Q: What does r²SCAN+rVV10 give for a •C≡Si_3 centre near the polar-face 4H-SiC/SiO2 interface (0.8 Å into the 4H-SiC from interface 2, the C face, (000-1), of 4H-SiC against SiO2, total charge 0, reaction: C• + HCl → C-Cl + H) (remark: one path at one site in one model; not checked against measurements)?
A: The reaction energy from separated reactants to separated products is 2.60 eV.